First-principles data

crystal; symmetry; system; method; remark; result
clean Si(100) p(2×2) with asymmetric dimers; -; etch step NF3(g) → F (on 1 Si) + NF2 (on 1 Si) (NF3 breaking its N-F bond), lateral cell area of 1.18 nm²; r2SCAN+rVV10; not checked against measurements; "activation energy Ea, referenced to the adsorbed state 0.13 eV; relative energy of the transition state, with the separated reactants as zero -0.17 eV; reverse barrier 4.58 eV; effective barrier, defined as the largest rise from any state to a later state 0.13 eV"
LaSi2; I41/amd, tetragonal; at stoichiometry; r2SCAN + transition-state theory with r2SCAN vibrations; "this method missed its lab check on diffusion in compounds; leaves out a mechanism that could be faster; a lower path may exist"; "activation energy for net-transport (non-tracer) diffusion of Si in the basal plane at 300 °C 1.35 eV; base-10 logarithm of the in-plane (basal) diffusion coefficient of Si for net transport rather than tracer motion, in cm²/s, at 100 °C -20.3; base-10 logarithm of the in-plane (basal) diffusion coefficient of Si for net transport rather than tracer motion, in cm²/s, at 300 °C -13.9; base-10 logarithm of the in-plane (basal) diffusion coefficient of Si for net transport rather than tracer motion, in cm²/s, at 400 °C -12.2; D0 of Si for net transport (not tracer), ⟂ c 0.009 cm²/s; ΔV* for Si diffusion ⊥ c (net transport, not tracer) 0.61 atomic volumes"
gas-phase dissociation MoCp(allyl) → MoCp + allyl; -; -; ωB97M-V//ωB97X-D3(BJ); "not checked against measurements; a ground state's spin is unsure"; 0 K bond dissociation energy 3.76 eV
SiOCN glass (H atomic fraction 11%, model stoichiometry Si40O40N18C10H14); -; reaction Si-N + NH3 → Si-NH2 + H-N of one molecule with one Si-N bond, at a representative 1.77 Å Si–N bond, attacked Si coordinated by 1 O, 2 N and 1 C, leaving N by 3 Si at 107° and 122° to the bond; transition-state theory on r2SCAN+rVV10; "not checked against measurements; the glass is a bond-switching model; other bonds change too; may be several orders of magnitude too high; leaves out any barrier to the bond's final parting; no tunnelling or back reaction"; base-10 logarithm of the per-bond reaction rate in s⁻¹ under equilibrium with the gas phase (p = 1 bar, T = 25 °C) -55.4